First-principles data

Within detailed balance with unit sticking on r2SCAN+rVV10//rev-vdW-DF2, SiCl$_3$N(CH$_3$)$_2$ bound to the Si-terminated (210) face of HfSi (unit cell with b < c < a) (remark: the same calculation in rev-vdW-DF2 missed its lab check on binding energies) is found to have a log10 of the desorption rate constant in s⁻¹ (200 °C) of 8.7, a log10 of the desorption rate constant in s⁻¹ (300 °C) of 10.3 and a log10 of the desorption rate constant in s⁻¹ (400 °C) of 11.5.
surface-bound CH$_3$N(CH$_3$)CH$_2$CH$_2$NCH$_2$ on aluminum-terminated Ni$_2$Al$_3$(10-11) was studied in detailed balance with unit sticking on rev-vdW-DF2 (remark: this method missed its lab check on binding energies), where its log10 of the desorption rate constant in s⁻¹ (200 °C) equals -12.6, its log10 of the desorption rate constant in s⁻¹ (300 °C) equals -6.9 and its log10 of the desorption rate constant in s⁻¹ (400 °C) equals -2.9.
Al(CH$_3$)$_3$ on the θ-CuAl$_2$(101) surface terminated by Al and Cu was studied in detailed balance with unit sticking on r2SCAN+rVV10//rev-vdW-DF2 (remark: the same calculation in rev-vdW-DF2 missed its lab check on binding energies; some starts fell apart, so it may be short-lived), where its log10 of the desorption rate constant in s⁻¹ (200 °C) equals 6.4, its log10 of the desorption rate constant in s⁻¹ (300 °C) equals 8.3 and its log10 of the desorption rate constant in s⁻¹ (400 °C) equals 9.5.
surface-bound Al(C$_2$H$_5$)$_2$Cl on aluminum-terminated NiAl(100) was studied in detailed balance with unit sticking on optB88-vdW//rev-vdW-DF2 (remark: the same calculation in rev-vdW-DF2 missed its lab check on binding energies; some starts fell apart, so it may be short-lived), where its log10 of the desorption rate constant in s⁻¹ (200 °C) equals -4.5, its log10 of the desorption rate constant in s⁻¹ (300 °C) equals -0.7 and its log10 of the desorption rate constant in s⁻¹ (400 °C) equals 2.0.